First-principles data

In<sub>5</sub>AlGa<sub>2</sub>PAs<sub>7</sub> in Pm (-1.5% biaxial strain in the (100) plane) was studied in B3PW91, where its calculated band gap equals 1.08 eV. BaSiAs<sub>2</sub>O<sub>8</sub> in C2/m was studied in HSE06, where its calculated band gap equals 5.59 eV.